First-principles data

We ran r2SCAN meta-GGA on a nitrogen–boron defect pair (N(i)–B(Ga)) in wurtzite gallium mononitride in P6_3mc (charge +3, Cs symmetry, local vibrational mode: the 4th highest of 13) and found that its fraction of the mode's kinetic energy localized on the defect's B atom is 0.45, its E_kin(atom)/E_kin(mode) for N at 1.32 Å from the defect N (larger ratio of 2 such atoms) is 0.16, its mode localization by kinetic energy fraction on the more weakly participating of 2 N neighbors 1.32 Å from the defect's N is 0.14, its fraction of the mode's kinetic energy on one N atom 1.46 Å from the defect B atom is 0.10, its fraction of the mode's kinetic energy on one N atom 1.45 Å from the defect B atom is 0.10 and its fraction of the mode's kinetic energy localized on the defect's N atom is 0.03.
We ran PBEsol on HSE06 geometries on a magnesium–magnesium defect pair (Mg(Si)–Mg(Si)) in 4H-carborundum (4H, charge state +1, S = 5/2, hexagonal and quasi-cubic Si sites, approximately Cs symmetry) (remark: not a gapped ground state in this method) and found that its total net spin on carbon atoms is 4.42 electrons, its total net spin on magnesium atoms is 0.24 electrons and its total net spin on silicon atoms is 0.34 electrons.
When an isolated slab with 6 metal-atom layers built from bulk P21/c ZrO2 in the (001) orientation (2×1 cell, bare, 1 Zn_Zr + 1 V_O per 54 Å² cell, dopants in the second cation layer) is calculated with r2SCAN on r2SCAN+rVV10 geometries (remark: not checked against measurements), the dissolution energy of wurtzite ZnO in the host, releasing monoclinic ZrO2 is 1.011 eV per Zn and the vacuum-level offset of the doped film minus that of the undoped film (dopant-side face relative to the opposite face) is -0.11 eV.
When the etch step (*Si)Ge(OH)3 + H2O(g) + H2O(g) → *SiH + Ge(OH)4(g) + H2O(g) (H2O breaking the last Ge-Si back bond, with a second H2O as the proton's relay; once the site has reacted with 2 H2O) on Si0.5Ge0.5(100)-(2×1), with one H on each dimer atom (at the Ge that starts bonded to O at 1.78, O at 1.79, O at 1.80 and Si at 2.40 Å, whose 2.40 Å bond breaks, 1.22 nm² cell) is calculated with rev-vdW-DF2//r2SCAN+rVV10 (remark: r2SCAN+rVV10 missed its lab check on barriers; may include the relief of strain in an etched pit; one random arrangement of the alloy; the relay never takes the proton), the ΔE‡_rev (adsorbed products → TS) is 1.84 eV.
We ran harmonic transition-state theory on r2SCAN+rVV10//rev-vdW-DF2 on O3* → O2* + O* on Ir(111) already carrying 2.9 × 10¹⁴ PF3/cm² (supercell area of 1.03 nm²) (remark: the same calculation in rev-vdW-DF2 missed its lab check on clean surfaces' barriers; no saddle, as the path falls straight to the products) and found that its log10 of the site-normalized backward rate constant in s⁻¹ at unit coverages, 300 °C is -5.8 and its log10 of the reactive sticking probability at 300 °C, assuming no blocking by the layer is 0.0.
We ran PBE0-D3(BJ)//ωB97X-D3(BJ) on the vapor-phase conversion of SiCl3CH2CH3 and Zn(C2H5)2 into SiCl2(CH2CH3)2 and Zn(C2H5)Cl by exchange of ligands (remark: not checked against measurements) and found that its ΔH_rxn at 298 K is -86.7 kJ/mol.
When F-43m BP with [Be_B] = 2.7×10²¹ cm⁻³ (6.25% of B sites) (non-SOC calculation, ordered array of neutral impurities, host at its undoped r2SCAN lattice constants) is calculated with TASK on r2SCAN geometries (remark: not checked against measurements), the calculated undoped band-gap energy Eg0 is 1.479 eV.
We ran ωB97M-V/C-PCM//B3LYP-D4 on the aqueous cleavage of the Si-O bond of Si(OH)2F-OSi(OH)3 (a cluster model of SiO2) by HF2⁻ (no further explicit waters, etchant at 1 mol/L, associative path) (remark: this method missed its lab check; the change with temperature is unreliable; with so few waters the barrier may be far off) and found that its log10 of the reaction rate per bond in 1/s from the Eyring equation at 80 °C with 1 M etchant is 7.3.
When an O vacancy with added 2 F (charge 0; 0.5 Å into the amorphous HfO2 from the interface; nearest its centre are Hf at 1.3 Å, O at 1.4 Å and F at 1.8 Å) in a stack of bilayer of a-HfO2 on top of a-SiO2 is calculated with PBEsol on HSE06 geometries (remark: atoms' shifts narrowly missed their lab check; one small model of the interface; includes a wider rearrangement of the stack), the Hf 4f ΔBE due to the defect (initial state, single atom, r = 1.3 Å from the defect centre) is 0.15 eV, the O 1s ΔBE due to the defect (initial state, single atom, r = 1.4 Å from the defect centre) is -0.21 eV, the O 1s ΔBE due to the defect (initial state, single atom, r = 1.9 Å from the defect centre) is 0.16 eV, the Si 2p ΔBE due to the defect (initial state, single atom, r = 2.5 Å from the defect centre) is 0.96 eV, the O 1s ΔBE due to the defect (initial state, single atom, r = 2.7 Å from the defect centre) is 0.49 eV and the defect-induced ΔEB(O 1s) (initial state, one atom 2.8 Å from the defect center, lower of 2 distinct values there) is 0.01 eV.
We ran r2SCAN+rVV10 on the reaction F(g) → F(surface) on F-covered cubic TaN(100) at a coverage of 20.8 F atoms/nm², starting from the clean surface (0.77 nm² supercell) (remark: not checked against measurements; a rebuilt layer, which a real surface needn't reach; r2SCAN+rVV10's magnetism here may be an artefact; the slab may be too thin; the starting surface has a lower form) and found that its average ΔE of reaction over the coverage range from zero to the present coverage is -5.50 eV.
We ran LAK on r2SCAN geometries on an O atom (bonded to 1 Ga and 3 Zn; 2.86 Å from the defect) at an O vacancy holding one H (charge +1; as H on metal; the missing O was bonded to 2 Ga and 1 Zn; nearest metals Ga at 1.8 Å, Ga at 1.8 Å, Zn at 2.6 Å, Zn at 3.2 Å and Ga at 3.4 Å) in a-In–Ga–Zn–O with cation ratio In:Ga:Zn = 1:3:6 (remark: such values missed their lab check; a learned potential made the glass; the sign means little, as η is near 1) and found that its C_Q(¹⁷O) is -3.42 MHz.
When scandium diffusing by the vacancy mechanism in NiAl (nickel monoaluminide) in Pm-3m (occupying the Al lattice site, associated with a missing Al atom) is calculated with optB86b-vdW on r2SCAN geometries (remark: not checked against measurements; in the lowest pair an atom of Ni has filled the Al vacancy and left its own site empty), the solute–vacancy binding energy (positive = attractive) is 0.30 eV.
When substitutional gadolinium on the zinc site (Gd(Zn)) in ZnTe (zinc telluride) in F-43m is calculated with r2SCAN+rVV10 with HSE06 band edges (remark: this method missed its lab check), the maximum stable charge state is 1 e and the q_min (lowest stable charge state) is -1 e.
When an O atom (bonded to 2 In and 2 Zn; 3.59 Å from the defect) at interstitial H (charge +1; as a hydroxyl; nearest metals Zn at 2.5 Å, In at 2.6 Å, In at 2.7 Å, In at 2.9 Å and In at 3.1 Å) in a-In-Zn-O (cation ratio In:Zn = 5:1) is calculated with r2SCAN meta-GGA (remark: such values missed their lab check; a learned potential made the glass), the C_Q(¹⁷O) is 2.60 MHz and the quadrupole asymmetry parameter η is 0.54.
When Al on Ge's site in α-quartz GeO2 in P3121 (net spin 1 μB at charge 0 and 0 μB at charge -1) is calculated with r2SCAN meta-GGA (remark: from an extrapolated curve; such barriers missed their lab check, and real ones can be far lower), the height of the crossing point above the initial-state minimum in the configuration coordinate diagram, hole capture at q = -1 is 0.05 eV and the non-radiative hole-capture barrier by Marcus theory, starting from charge state -1 is 0.02 eV.
When Rh(CH2CHCH2)(CO)_ad on the RhAl(110) facet terminated by both Al and Rh and already bearing AlCl at a surface density of 4.9 nm⁻² (supercell area of 1.01 nm²) is calculated with rev-vdW-DF2 (remark: an adsorbed state may be short-lived), the net Bader charge of the adsorbate is -1.53 e, the work-function difference between the surface with and without the adsorbate is -0.15 eV and the harmonic ν_max of the adsorbate is 3130 cm⁻¹.